DFT results

## SnAl4Se7 in Pc, H_i
hybrid DFT (HSE06) results
(+1/-1) transition level above the valence band: 1.73 eV
(+1/-1) transition level below the conduction band: 1.48 eV

## InSc3O(111) surface in Pm-3m, terminated by a half-occupied layer of O, with Sc3In beneath
DFT (r2SCAN) results
displacement of surface oxygen atoms away from the middle of the slab: -0.39 angstrom

## Zn3TeS2 in Cc, Te on S's site, site 4a at 0.4 0.26 0.64, in the growth that favours it most
r2SCAN with HSE06 band edges results
energy of defect formation with the Fermi level at the gap centre: 0.10 eV

## BaZn(BO3)F in P-6, (11-20) surface, ending in O over BaZnBF, from the bulk band edges
DFT (r2SCAN) results
conduction band minimum below the vacuum level: 2.4 eV

## Ga7Se10 in R32, N_Se, 18f (0.06, 0.86, 0.13), growth conditions giving the lowest defect formation energy
r2SCAN+rVV10 with HSE06 band edges results
charge-state +1 formation energy (E_F at the VB maximum): 1.53 eV
charge-state 0 formation energy (E_F at the VB maximum): 2.11 eV
charge-state -1 formation energy (E_F at the VB maximum): 2.73 eV

## Si0.025Hf0.975O2 in P2_1/c, random substitutional alloy
hybrid DFT (HSE06) results
conduction band edge near k = (0.45, 0, 0.13) relative to the VBM: 5.70 eV

## wurtzite-derived Mg2SbN3, V_Mg
r2SCAN with HSE06 band edges results
remark: further charges may be stable
(+2/0) transition level above the valence band: 0.78 eV
(+2/0) transition level below the conduction band: 1.92 eV
(0/-2) transition level above the valence band: 2.46 eV
(0/-2) transition level below the conduction band: 0.24 eV

## In(SeO3)(OH) in P-1, (010) surface, ending in 2 O over Se
DFT (r2SCAN) results
energy of occupied surface states above the valence band maximum: 0.13 eV
half the trace of the surface stress tensor (tensile positive): 0.1 N/m